1. PbAu8Ge3 in P-4m2: SevenNet-l3i5 (machine-learned potential) (remark: doubtful: the cell and its end members may not have kept one structure) enthalpy of mixing ΔH_mix from the Fd-3m end members Au2Pb and Au2Ge -32.54 meV per atom